According to WC, an ultrathin sheet of Hf₂SnS₄Se₂ [Cm] (2-layer slab) (remark: doubtful) has an ionization potential (IP) of 6.1 eV.